A F–vacancy defect pair (F_O–V_Ti) in rutile TiO2 (charge state -3) was studied in r2SCAN, where its Bader charge of Ti (one atom 4.5 Å from the defect's centre) equals 2.30 e. Within r2SCAN on r2SCAN+rVV10 geometries, a surface Ti atom (bonded to 9 Ti, and to 3 C of the adsorbate; 0.2 Å above the adsorbate-free surface's top heavy atom) beside reacted acetylacetone (enol) (split into C5H7O (on Ti), O (on Ti) and H (on Ti)) on clean Ti(0001) (surface concentration Γ = 0.84 nm⁻²) (remark: other products may be lower) is found to have a Bader charge of Ti (ground state) of 0.73 e and a Bader charge of Ti (with the core hole, counting its charge) of 0.08 e. A surface Ti atom (bonded to 5 N, and to Cl of the adsorbate; 0.1 Å above the adsorbate-free surface's top heavy atom) beside the adsorbed product of the step TiCl4 → TiCl3* + Cl* on clean TiN(100) slab (surface concentration Γ = 0.86 nm⁻²) was studied in r2SCAN on r2SCAN+rVV10 geometries (remark: not fully relaxed in its magnetic state; the product may have lower forms), where its Bader charge of Ti (ground state) equals 1.94 e, its Bader charge of Ti (with the core hole, counting its charge) equals 1.57 e, its local spin moment of Ti (ground state) equals 0.00 μB and its local spin moment of Ti (with the core hole) equals 0.16 μB. Within r2SCAN on r2SCAN+rVV10 geometries, a surface Ti atom (bonded to 8 Si, and to N of the adsorbate; 0.1 Å above the adsorbate-free surface's top heavy atom) beside intact adsorbed MeNH2 on clean (001)-oriented C54 TiSi2 surface (surface concentration Γ = 0.64 nm⁻²) (remark: the thin slab distorts; the surface is metastable, as it has a lower form) is found to have a Bader charge of Ti (ground state) of 1.33 e and a Bader charge of Ti (with the core hole, counting its charge) of 0.93 e. A Ti–Y defect pair (Ti_Al–Y_Al) in wurtzite AlN (charge +1, atom: Ti with 4 N at 1.88 to 1.96 Å, part of the defect) was studied in r2SCAN, where its Bader charge of Ti (ground state) equals 1.98 e. Mg on Si's site next to Ti on Si's site in 4H-SiC (P63mc) (4H polytype, charge -2, on the Si site with 4 C at 1.88 to 1.89 Å, atom: Ti with 4 C at 1.91 to 2.04 Å, part of the defect) was studied in r2SCAN, where its Bader charge of Ti (ground state) equals 1.74 e. Within r2SCAN on r2SCAN+rVV10 geometries, a Ti atom (bonded to 4 O, and to 2 O of the surface) of intact adsorbed Ti(OiPr)4 on hydroxylated (-111) surface of monoclinic HfO2 with 2.3 terminal and 2.3 bridging OH groups per nm² (surface concentration Γ = 0.57 nm⁻²) is found to have a Bader charge of Ti (ground state) of 2.30 e, a Bader charge of Ti (with the core hole, counting its charge) of 2.08 e and an adsorbate's gain of Bader electrons with the core hole (which overstates the charge transfer) of 0.33. Within r2SCAN, interstitial Ti in amorphous Si3N4 (q = +4, average of the lowest-energy sites of the cells) (remark: a learned potential made the glass; the guest binds to a flaw of the glass in some cells) is found to have a Bader charge of Ti of 2.12 e and a net spin moment of 0.0 μB.